DFT results

PET-OMat-S (machine-learned potential) gives KLiCu₂Br₄ (I222) a G_VRH of 4.79 GPa, an isotropic Young's modulus in the Voigt–Reuss–Hill (VRH) scheme of 12.35 GPa, a ν_H of 0.290, a longitudinal wave velocity of the polycrystalline aggregate of 2.163 km/s, a transverse elastic wave velocity in the polycrystal of 1.177 km/s and a Debye temperature from elastic wave velocities of 126.3 K.

PBEsol predicts that Mg₂PH (R3̄m) has a G_VRH of 22.43 GPa, an isotropic Young's modulus in the Voigt–Reuss–Hill (VRH) scheme of 58.07 GPa, an elastic constant C11 of 94.71 GPa, an elastic constant C12 of 20.42 GPa and an elastic constant C13 of 23.46 GPa.

PET-OMAD-S (machine-learned potential) predicts that BeCd₂STe₂ (I4̄m2) has a G_VRH of 20.58 GPa, an isotropic Young's modulus in the Voigt–Reuss–Hill (VRH) scheme of 54.45 GPa, an elastic constant C11 of 83.79 GPa, an elastic constant C12 of 24.07 GPa, an elastic constant C13 of 43.32 GPa and an elastic constant C33 of 74.08 GPa.

PET-MAD-S 1.6 (machine-learned potential) gives In3PAsBi (Imm2) a G_VRH of 23.28 GPa, an isotropic Young's modulus in the Voigt–Reuss–Hill (VRH) scheme of 60.55 GPa, a ν_H of 0.301, a longitudinal wave velocity of the polycrystalline aggregate of 3.691 km/s, a transverse elastic wave velocity in the polycrystal of 1.971 km/s and a Debye temperature from elastic wave velocities of 209.9 K.

PET-OMAD-S (machine-learned potential) gives Cu₂AlBSe₄ (I4̄) a G_VRH of 33.68 GPa, an isotropic Young's modulus in the Voigt–Reuss–Hill (VRH) scheme of 88.79 GPa, an elastic constant C11 of 110.6 GPa, an elastic constant C12 of 64.16 GPa, an elastic constant C13 of 68.03 GPa and an elastic constant C33 of 111.0 GPa.

PBEsol predicts that Zr2TaNb5S12 (P1) has a G_VRH of 43.86 GPa, an isotropic Young's modulus in the Voigt–Reuss–Hill (VRH) scheme of 107.6 GPa, a ν_H of 0.227, a longitudinal wave velocity of the polycrystalline aggregate of 5.021 km/s and a transverse elastic wave velocity in the polycrystal of 2.983 km/s.

PET-OMAD-S (machine-learned potential) predicts that RuSn (Pm-3m) has a G_VRH of 72.80 GPa, an isotropic Young's modulus in the Voigt–Reuss–Hill (VRH) scheme of 191.8 GPa, an elastic constant C11 of 288.2 GPa, an elastic constant C12 of 118.4 GPa, an elastic constant C44 of 65.67 GPa and a highest Γ-point phonon frequency of the simulation cell of 218.1 cm^-1.

PET-OMat-S (machine-learned potential) predicts that LaYRu₂Si₂ (P4mm) has a G_VRH of 42.08 GPa, an isotropic Young's modulus in the Voigt–Reuss–Hill (VRH) scheme of 105.8 GPa, an elastic constant C11 of 190.8 GPa, an elastic constant C12 of 69.82 GPa, an elastic constant C13 of 41.39 GPa and an elastic constant C33 of 67.11 GPa.

MACE-MPA-0 (machine-learned potential) predicts that RhCu₂Ag₂ (C2/m) has a G_VRH of 30.81 GPa, an isotropic Young's modulus in the Voigt–Reuss–Hill (VRH) scheme of 84.99 GPa, a highest Γ-point phonon frequency of the simulation cell of 186.0 cm^-1, a ΔH_mix relative to RhCu₄ (I4/m) and RhAg₄ (I4/m) of 70.95 meV atom⁻¹, a ν_H of 0.380 and a longitudinal wave velocity of the polycrystalline aggregate of 4.000 km/s.

SevenNet-0 (machine-learned potential) gives TiHf₂O₆ (P3̄1m) a G_VRH of 99.81 GPa, an isotropic Young's modulus in the Voigt–Reuss–Hill (VRH) scheme of 256.9 GPa, an elastic constant C11 of 369.8 GPa, an elastic constant C12 of 169.7 GPa, an elastic constant C13 of 143.3 GPa and an elastic constant C33 of 225.8 GPa.

r2SCAN gives Bi₃SbSi₂O₁₀ (P1) (remark: doubtful: the cell is unstable against strain in DFT) a G_VRH of 49.45 GPa, an isotropic Young's modulus in the Voigt–Reuss–Hill (VRH) scheme of 118.5 GPa, a ν_H of 0.198, a longitudinal wave velocity of the polycrystalline aggregate of 4.282 km/s, a transverse elastic wave velocity in the polycrystal of 2.627 km/s and a Debye temperature from elastic wave velocities of 358.4 K.

r2SCAN predicts that Ba2MgSeO6 (Fm-3m) has a G_VRH of 81.05 GPa, an isotropic Young's modulus in the Voigt–Reuss–Hill (VRH) scheme of 201.8 GPa, an elastic constant C11 of 199.4 GPa, an elastic constant C12 of 98.16 GPa, an elastic constant C44 of 111.1 GPa and a ν_H of 0.245.

PET-MAD-S 1.6 (machine-learned potential) gives ScHfMo₄ (F4̄3m) a G_VRH of 63.83 GPa, an isotropic Young's modulus in the Voigt–Reuss–Hill (VRH) scheme of 167.3 GPa, an elastic constant C11 of 216.0 GPa, an elastic constant C12 of 112.5 GPa, an elastic constant C44 of 73.46 GPa and a ν_H of 0.310.

PET-OMAD-S (machine-learned potential) predicts that TiNbAlC (P6̄m2) has a G_VRH of 105.1 GPa, an isotropic Young's modulus in the Voigt–Reuss–Hill (VRH) scheme of 254.3 GPa, an elastic constant C11 of 280.4 GPa, an elastic constant C12 of 77.13 GPa, an elastic constant C13 of 81.89 GPa and an elastic constant C33 of 272.1 GPa.

MACE-MPA-0 (machine-learned potential) predicts that Cd2AlBiO6 (R3) has a G_VRH of 41.33 GPa, an isotropic Young's modulus in the Voigt–Reuss–Hill (VRH) scheme of 111.8 GPa, an elastic constant C11 of 235.2 GPa, an elastic constant C12 of 113.1 GPa, an elastic constant C13 of 76.89 GPa and an elastic constant C33 of 165.0 GPa.

PET-OMat-S (machine-learned potential) predicts that HfRu₂In (P4/mmm) has a G_VRH of 82.66 GPa, an isotropic Young's modulus in the Voigt–Reuss–Hill (VRH) scheme of 215.2 GPa, an elastic constant C11 of 273.2 GPa, an elastic constant C12 of 135.8 GPa, an elastic constant C13 of 128.9 GPa and an elastic constant C33 of 296.0 GPa.

PET-OMAD-S (machine-learned potential) predicts that TaNb₂W₂Mo (Amm2) has a G_VRH of 67.93 GPa, an isotropic Young's modulus in the Voigt–Reuss–Hill (VRH) scheme of 184.4 GPa, a ν_H of 0.357, a longitudinal wave velocity of the polycrystalline aggregate of 4.681 km/s, a transverse elastic wave velocity in the polycrystal of 2.207 km/s and a Debye temperature from elastic wave velocities of 290.6 K.

PBEsol gives AgCuF6 (R-3) a G_VRH of 22.85 GPa, an isotropic Young's modulus in the Voigt–Reuss–Hill (VRH) scheme of 52.51 GPa, an elastic constant C11 of 49.88 GPa, an elastic constant C12 of -6.61 GPa, an elastic constant C13 of 24.20 GPa and an elastic constant C33 of 72.15 GPa.

MACE-MPA-0 (machine-learned potential) predicts that NbTiN (P31m) has a G_VRH of 97.34 GPa, an isotropic Young's modulus in the Voigt–Reuss–Hill (VRH) scheme of 256.8 GPa, an elastic constant C11 of 385.0 GPa, an elastic constant C12 of 162.6 GPa, an elastic constant C13 of 167.1 GPa and an elastic constant C33 of 366.0 GPa.

PET-OMat-S (machine-learned potential) predicts that Ni₉InSb₂ (P3̄m1) has a G_VRH of 70.34 GPa, an isotropic Young's modulus in the Voigt–Reuss–Hill (VRH) scheme of 184.9 GPa, a highest Γ-point phonon frequency of the simulation cell of 257.8 cm^-1, a ΔH_mix relative to Ni₃In (Pm3̄m) and Ni₃Sb (Pm3̄m) of -22.98 meV atom⁻¹, a ν_H of 0.314 and a longitudinal wave velocity of the polycrystalline aggregate of 5.220 km/s.

PET-OMat-S (machine-learned potential) predicts that ScPdAs (Pnma) has a G_VRH of 54.45 GPa, an isotropic Young's modulus in the Voigt–Reuss–Hill (VRH) scheme of 141.8 GPa, a highest Γ-point phonon frequency of the simulation cell of 264.1 cm^-1, a ν_H of 0.302, a longitudinal wave velocity of the polycrystalline aggregate of 5.151 km/s and a transverse elastic wave velocity in the polycrystal of 2.744 km/s.

rigid-ion Morse (force field) predicts that TiSiO4 (F-43m) has a G_VRH of 34.39 GPa, an isotropic Young's modulus in the Voigt–Reuss–Hill (VRH) scheme of 93.33 GPa, an elastic constant C11 of 132.7 GPa, an elastic constant C12 of 96.49 GPa, an elastic constant C44 of 52.79 GPa and a ν_H of 0.357.

PET-MAD-S 1.6 (machine-learned potential) predicts that Y₃ZnCu₂ (P4/mmm) has a G_VRH of 33.33 GPa, an isotropic Young's modulus in the Voigt–Reuss–Hill (VRH) scheme of 85.72 GPa, an elastic constant C11 of 111.3 GPa, an elastic constant C12 of 43.64 GPa, an elastic constant C13 of 45.28 GPa and an elastic constant C33 of 109.2 GPa.

PET-MAD-S 1.6 (machine-learned potential) gives SrCaPtAu (F4̄3m) a G_VRH of 22.53 GPa, an isotropic Young's modulus in the Voigt–Reuss–Hill (VRH) scheme of 59.64 GPa, an elastic constant C11 of 92.16 GPa, an elastic constant C12 of 38.57 GPa, an elastic constant C44 of 20.06 GPa and a ν_H of 0.324.

SevenNet-l3i5 (machine-learned potential) gives RuRh₃Al₄ (Pmmm) a G_VRH of 68.09 GPa, an isotropic Young's modulus in the Voigt–Reuss–Hill (VRH) scheme of 183.9 GPa, a ν_H of 0.350, a longitudinal wave velocity of the polycrystalline aggregate of 6.097 km/s, a transverse elastic wave velocity in the polycrystal of 2.925 km/s and a Debye temperature from elastic wave velocities of 411.2 K.

PET-MAD-S 1.6 (machine-learned potential) predicts that Ge5Si3C2 (R3m) has a G_VRH of 57.38 GPa, an isotropic Young's modulus in the Voigt–Reuss–Hill (VRH) scheme of 144.2 GPa, an elastic constant C11 of 167.0 GPa, an elastic constant C12 of 49.05 GPa, an elastic constant C13 of 59.18 GPa and an elastic constant C33 of 232.3 GPa.

PBEsol gives Ba₂BN₂Cl (R3̄m) a G_VRH of 11.60 GPa, an isotropic Young's modulus in the Voigt–Reuss–Hill (VRH) scheme of 32.03 GPa, an elastic constant C11 of 73.20 GPa, an elastic constant C12 of 39.08 GPa and an elastic constant C13 of 31.50 GPa.

PET-OMat-S (machine-learned potential) gives NaLiZnSnSe₄ (Pc) a G_VRH of 10.66 GPa, an isotropic Young's modulus in the Voigt–Reuss–Hill (VRH) scheme of 28.46 GPa, a ν_H of 0.335, a longitudinal wave velocity of the polycrystalline aggregate of 3.303 km/s, a transverse elastic wave velocity in the polycrystal of 1.646 km/s and a Debye temperature from elastic wave velocities of 181.2 K.

PBEsol gives Ge₆STe₅ (P3̄m1) a G_VRH of 44.10 GPa, an isotropic Young's modulus in the Voigt–Reuss–Hill (VRH) scheme of 105.3 GPa, an elastic constant C11 of 111.4 GPa, an elastic constant C12 of 23.42 GPa, an elastic constant C13 of 38.15 GPa and an elastic constant C33 of 94.25 GPa.

PBEsol gives InGaBP₃ (P3m1) a G_VRH of 46.40 GPa, an isotropic Young's modulus in the Voigt–Reuss–Hill (VRH) scheme of 118.4 GPa, an elastic constant C11 of 136.8 GPa, an elastic constant C12 of 57.39 GPa and an elastic constant C13 of 49.19 GPa.

PET-MAD-S 1.6 (machine-learned potential) gives TaNbMo₂C₃ (R3m) a G_VRH of 114.9 GPa, an isotropic Young's modulus in the Voigt–Reuss–Hill (VRH) scheme of 299.3 GPa, an elastic constant C11 of 417.7 GPa, an elastic constant C12 of 150.5 GPa, an elastic constant C13 of 183.1 GPa and an elastic constant C33 of 408.3 GPa.

SevenNet-0 (machine-learned potential) gives Hg₃Zn₂Se₅ (R3m) a G_VRH of 13.00 GPa, an isotropic Young's modulus in the Voigt–Reuss–Hill (VRH) scheme of 35.68 GPa, an elastic constant C11 of 65.94 GPa, an elastic constant C12 of 35.81 GPa, an elastic constant C13 of 33.94 GPa and an elastic constant C33 of 80.56 GPa.